{"formula": "glassy SiO2-GeO2 (molar ratio 72:28)", "xc": "r2SCAN+rVV10", "remark": "a learned potential made the glass", "dens. [g cm⁻³]": 2.692, "modulus of elasticity in tension [GPa]": 65.8, "mean cation coordination number": 4.01, "mean bond length [Å]": 1.657, "per-atom formation energy [eV/atom]": -2.62}
{"formula": "amorphous Hf57Al43 oxynitride with 21% N", "xc": "r2SCAN with HSE06's shift", "remark": "a learned potential made the glass", "computed Tauc gap [eV]": 4.20, "n at 633 nm": 2.092}
{"formula": "glassy Si0.92Ti0.08O1.02N0.65", "xc": "a learned potential", "dens. [g cm⁻³]": 2.669, "atomic density (N) [atoms/nm³]": 77.94, "mean cation coordination number": 4.055}
{"formula": "glassy Al0.53Y0.47O0.83N0.45", "xc": "r2SCAN with HSE06's shift", "remark": "a learned potential made the glass", "computed Tauc gap [eV]": 3.88, "n at 633 nm": 2.030}
{"formula": "glassy Te29As24Sb24Se23", "xc": "r²SCAN", "remark": "a learned potential made the glass", "static relative permittivity": 26.6}
{"formula": "amorphous Si31Sb15Te54", "xc": "r2SCAN with HSE06's shift", "remark": "a learned potential made the glass", "n at 1550 nm": 3.417}
{"formula": "glassy In2O3-ZnO (37.4 mol% ZnO, balance In2O3)", "xc": "r²SCAN", "remark": "a learned potential made the glass", "static relative permittivity": 15.5}
{"formula": "glassy Se78Ge15As7", "xc": "r2SCAN+rVV10", "remark": "a learned potential made the glass", "dens. [g cm⁻³]": 4.198, "modulus of elasticity in tension [GPa]": 12.6, "mean coordination number": 2.37, "mean bond length [Å]": 2.382, "per-atom formation energy [eV/atom]": -0.0683}
{"formula": "glassy In2O3–ZnO–HfO2 (47.1 mol% In2O3, 41.2 mol% ZnO, 11.8 mol% HfO2)", "xc": "r2SCAN+rVV10", "remark": "a learned potential made the glass", "dens. [g cm⁻³]": 6.863, "modulus of elasticity in tension [GPa]": 110, "mean cation coordination number": 5.33, "mean bond length [Å]": 2.118, "per-atom formation energy [eV/atom]": -1.91}
{"formula": "glassy HfO2–Ta2O5–SiO2 (74.9 mol% HfO2, 11.7 mol% Ta2O5, 13.4 mol% SiO2)", "xc": "r2SCAN with HSE06's shift", "remark": "a learned potential made the glass", "computed Tauc gap [eV]": 5.14, "n at 633 nm": 2.021}
{"formula": "glassy In2O3/ZnO-doped SnO2 (13.6 mol% In2O3 and 10.2 mol% ZnO)", "xc": "r2SCAN+rVV10", "remark": "a learned potential made the glass", "dens. [g cm⁻³]": 6.622, "modulus of elasticity in tension [GPa]": 123, "mean cation coordination number": 5.77, "mean bond length [Å]": 2.088, "per-atom formation energy [eV/atom]": -1.75}
{"formula": "glassy In2O3–SiO2–SnO2–WO3 (29 mol% In2O3, 36.1 mol% SiO2, 19.4 mol% SnO2, 15.5 mol% WO3)", "xc": "r2SCAN+rVV10", "remark": "a learned potential made the glass", "dens. [g cm⁻³]": 5.639, "modulus of elasticity in tension [GPa]": 87.8, "mean cation coordination number": 5.12, "mean bond length [Å]": 1.986, "per-atom formation energy [eV/atom]": -2.18}